Calculated properties

formula  symmetry  system  method  remark  result
Mg7CdZn4O12  P3m1  -  r2SCANh  -  formation energy -2.34 eV/atom
niobium germanide Nb₃Ge₂  P4/mbm  (111)-oriented surface  DFT-PBEsol  -  γ_surf 2.03 J/m²
Hf8TaTe7Se32  C2/m  -  vdW-DF-cx  -  cell volume per atom 25.6 Å^3/atom
VSe2I2  C2/m  -  r2SCAN+rVV10  -  cell volume per atom 29.4 Å^3/atom
CaNi  R-3m  -  r2SCAN+rVV10  -  incompressibility 35 GPa
Pb3TiO5  P21  -  DFT-HSE06  -  calculated direct gap E_g^dir 3.79 eV
silver gold selenide AgAuSe  Cmcm  -  DFT-r2SCAN  -  formation energy -0.11 eV/atom
dichromium carbide (Cr₂C)  Pnnm  no spin  DFT-r2SCAN  -  shear modulus 156 GPa; modulus of elasticity 399 GPa
strontium gallium oxide Sr₁₂Ga₁₄O₃₃  I4̄  -  DFT-r2SCAN  -  calculated direct gap E_g^dir 1.50 eV
barium lanthanum oxide Ba₃La₄O₉  R3  -  a search for surface states (r2SCAN)  may differ on a face or cut of like energy; a learned potential puts a cut that couldn't be used 0.19 J/m² lower  calculated extent of unoccupied surface states into the band gap 1.00 eV; calculated extension of filled surface states into the gap from the valence band edge 0.03 eV; calculated energy range of the band gap covered by surface states 1.03 eV
Cu3Au-type Pt₃Sn  -  (221)-oriented surface  r2SCAN+rVV10  -  γ_surf 1.89 J/m²
Lu(SeO₃)F  P2₁/c  -  an estimate of Ce³⁺'s light (r2SCAN+U ΔSCF and a learned potential's force constants, scaled to measurement)  -  estimated Ce³⁺ 5d–4f photoluminescence (PL) energy 3.53 eV